First-principles data

* Zr2Nb2Rh (I4/mmm): r2SCAN transition temperature Tc calculated with μ* set to 0.10 6.1 K, transition temperature Tc calculated with μ* set to 0.16 3.1 K
* YAlC (Cmcm): r2SCAN transition temperature Tc calculated with μ* set to 0.10 0.00 K, transition temperature Tc calculated with μ* set to 0.16 0.00 K
* C14 YMg2 (P6_3/mmc): r2SCAN transition temperature Tc calculated with μ* set to 0.10 0.30 K, transition temperature Tc calculated with μ* set to 0.16 0.00 K
* ScTeS (Cmcm): r2SCAN transition temperature Tc calculated with μ* set to 0.10 0.15 K, transition temperature Tc calculated with μ* set to 0.16 0.00 K
* Sc3Ge7 (Cmmm): r2SCAN transition temperature Tc calculated with μ* set to 0.10 2.3 K, transition temperature Tc calculated with μ* set to 0.16 0.75 K
* Sr2NiCuSb2 (P-6m2): r2SCAN transition temperature Tc calculated with μ* set to 0.10 0.00 K, transition temperature Tc calculated with μ* set to 0.16 0.00 K
* Mg2Si (Pnma): r2SCAN transition temperature Tc calculated with μ* set to 0.10 0.00 K, transition temperature Tc calculated with μ* set to 0.16 0.00 K
* Pd3Te4 (Fd-3m): PBEsol + spin-orbit coupling transition temperature Tc calculated with μ* set to 0.10 0.95 K, transition temperature Tc calculated with μ* set to 0.16 0.24 K
* Ba2PtIrN2 (Pmmm): r2SCAN transition temperature Tc calculated with μ* set to 0.10 0.00 K, transition temperature Tc calculated with μ* set to 0.16 0.00 K
* CoGa3 (P4_2/mnm): r2SCAN transition temperature Tc calculated with μ* set to 0.10 0.65 K, transition temperature Tc calculated with μ* set to 0.16 0.12 K
* Nb2BN (Cmcm): r2SCAN transition temperature Tc calculated with μ* set to 0.10 5.2 K, transition temperature Tc calculated with μ* set to 0.16 2.1 K
* La12Ni6Si (Im-3): r2SCAN transition temperature Tc calculated with μ* set to 0.10 7.6 K, transition temperature Tc calculated with μ* set to 0.16 5.8 K